Calculated properties

reaction Ti(cyclo[CCHCHCHCH])(N(CH3)2)3* → Ti(N(CH3)2)3* + cyclo[CCHCHCHCH]* on Si-terminated C49-TiSi2(021) (axes a < c < b)
functional: rev-vdW-DF2
Ti–C distance in the transition state, breaking bond: 3.10 angstrom
rigid-slab imaginary frequency at the first-order saddle point, given as a positive number: 90 cm⁻¹
net Bader charge of the adsorbate at the transition state: -1.52 e
ZPE difference between transition state and initial state: -0.13 eV

reaction Ti(N(CH3)2)2(CH3)Cl* → Ti(N(CH3)2)2Cl* + CH3* on Al-terminated γ-TiAl(110)
functional: rev-vdW-DF2
Ti–C distance in the transition state, breaking bond: 3.45 angstrom
rigid-slab imaginary frequency at the first-order saddle point, given as a positive number: 44 cm⁻¹
net Bader charge of the adsorbate at the transition state: -1.59 e
ZPE difference between transition state and initial state: -0.03 eV

CH3C(CH2)CH3 transfer from adsorbed Ti(CH3C(CH2)CH3)I3 to the Al-terminated Al3Ti(110) surface to leave adsorbed TiI3
functional: rev-vdW-DF2
remark: the saddle has no imaginary mode on a rigid slab
Ti–C distance in the transition state, breaking bond: 4.32 angstrom
net Bader charge of the adsorbate at the transition state: -2.13 e
ZPE difference between transition state and initial state: -0.02 eV

surface reaction Ti(CH3)2* → Ti(CH3)* + CH3* on the Si termination of TiSi(210) indexed with b < c < a
functional: rev-vdW-DF2
Ti–C distance in the transition state, breaking bond: 3.02 angstrom
rigid-slab imaginary frequency at the first-order saddle point, given as a positive number: 125 cm⁻¹
net Bader charge of the adsorbate at the transition state: -0.32 e
ZPE difference between transition state and initial state: 0.01 eV

decomposition of surface-bound Ti(CH3) to Ti* and CH3* on N/Ti-terminated TiN (100)
functional: rev-vdW-DF2
Ti–C distance in the transition state, breaking bond: 4.03 angstrom
rigid-slab imaginary frequency at the first-order saddle point, given as a positive number: 80 cm⁻¹
net Bader charge of the adsorbate at the transition state: 0.05 e
ZPE difference between transition state and initial state: 0.00 eV